First-principles data

hydrogenated amorphous SiC with 42 atomic percent hydrogen (simulated as Si40C44H60), reaction Si-CH3 + CH3OH → Si-OCH3 + CH4 of one molecule with one Si-CH3 bond, one representative site: d(Si–C) = 1.88 Å, attacked Si neighbors 4 C, leaving C neighbors 3 H + 1 Si, ∠Si–C–X = 106°, 108°, 120° from this bond | transition-state theory on r2SCAN+rVV10 (remark: not checked against measurements; the glass is a bond-switching model; may be several orders of magnitude too high; no tunnelling or back reaction) | log₁₀ k (k in s⁻¹, from the reactant complex, 25 °C): -17.4 | log₁₀ k_eff (effective rate per bond in s⁻¹, equilibrium with 1 bar gas, 25 °C): -34.5
outward diffusion of F at the Si-terminated C49-TiSi2(021) surface, axes a < c < b, 1.2 F atoms/nm², from its most stable site up to 2.37 Å deep to that on the surface | rev-vdW-DF2 + harmonic transition-state theory (remark: not checked against measurements; the real surface would probably be partly covered by its own adatoms; a host atom moved far off its site; metastable, as a structure with a displaced host atom lies lower) | log₁₀(k/s⁻¹) at 200 °C: 9.5 | log₁₀(k/s⁻¹) at 300 °C: 10.1 | log₁₀(k/s⁻¹) at 400 °C: 10.5